Within vdW-DF-cx, Sc2BiTe (C2/m, monoclinic) is found to have an average DOS within approximately ±0.4 eV of the Fermi level of 0.618 states/eV per atom.